[HSE06 hybrid DFT] monoclinic IrRhAl4(010) surface [C2/m], 5.4 Å thick film (remark: doubtful: it includes the strain energy of another functional's geometry): surface energy per unit area = 2.43 J m⁻²
[HISS] monoclinic RbBS3(001) surface [P21/c], 8.4 Å thick film (remark: doubtful: it includes the strain energy of another functional's geometry): surface energy per unit area = 0.26 J m⁻²
[GGA-PBEsol] monoclinic Ba4Bi2S(001) surface [C2/m], 8.4 Å thick film: surface energy per unit area = 0.43 J m⁻²
[DFT-LDA] Sc3S2 [R-3m], (11-20) surface, 5.3 Å film (remark: doubtful: it includes the strain energy of another functional's geometry): surface energy per unit area = 1.41 J m⁻²
[EAM (force field)] Zr8Au [I4/mmm], (100) surface, 14.3 Å film: surface energy per unit area = 1.49 J m⁻²
[HSE06 hybrid DFT] monoclinic Cu2CdSiSe3Te(010) surface [Cm], 4.1 Å thick film: surface energy per unit area = 0.34 J m⁻²
[GGA-PBEsol] hexagonal V4GaGeC2(11-20) surface [P-6m2], 4.4 Å thick film: surface energy per unit area = 2.77 J m⁻²
[GGA-PBEsol] rhombohedral Fe4Ni3(11-20) surface [R3m], 4.9 Å thick film: surface energy per unit area = 2.65 J m⁻²
[HSE12+SOC] monoclinic Pb3SnSSe3(010) surface [Cm], 10.6 Å thick film (remark: doubtful: it includes the strain energy of another functional's geometry): surface energy per unit area = 0.27 J m⁻²
[HSE06 hybrid DFT] monoclinic Zr4NiS8(100) surface [C2/m], 4.2 Å thick film (remark: doubtful: it includes the strain energy of another functional's geometry): surface energy per unit area = 1.07 J m⁻²
[DFT-LDA] Ti2NbVO8 [Imm2], (010) surface, 9.8 Å film (remark: doubtful: it includes the strain energy of another functional's geometry): surface energy per unit area = 0.95 J m⁻²
[SevenNet-0 (machine-learned potential)] orthorhombic GaTaO4(010) surface [Pnc2], 11.6 Å thick film: surface energy per unit area = 1.45 J m⁻²
[GGA-PBEsol] rhombohedral CsIBr2(11-20) surface [R-3m], 16.1 Å thick film: surface energy per unit area = 0.07 J m⁻²
[GGA-PBEsol] WMo9 [P4/mmm], (110) surface, 8.9 Å film: surface energy per unit area = 3.19 J m⁻²
[r2SCAN meta-GGA] tetragonal Zr3Au(110) surface [P4/mmm], 6.8 Å thick film: surface energy per unit area = 1.69 J m⁻²
[GGA-PBEsol] tetragonal Ti2WB2(100) surface [P4/mbm], 12.0 Å thick film: surface energy per unit area = 3.68 J m⁻²